| formula | symmetry | system | method | result |
|---|---|---|---|---|
| SrCuSF | P4/nmm | P substituting for S, 1 in 8 | PET-OMat-S (machine-learned potential) | energy of substitution 1.24 eV |
| Y8As4P3S | R-3m | neutral Y vacancy (next to 3 As, 2 P and 1 S), cell size N_atoms = 32 | HSE06 | N(E) within ~0.4 eV of EF 0.169 states/eV per atom |